Computed values

| Crystal | Symmetry | Functional | Remark | Mixing enthalpy with respect to Fm-3m Cs2PoBr6 and Fm-3m Cs2PoCl6 [meV atom⁻¹] |
|---|---|---|---|---|
| Cs2PoBr2Cl4 | I4/mmm | r2SCAN+rVV10 | doubtful: it includes the strain energy of another functional's geometry | 3.365 |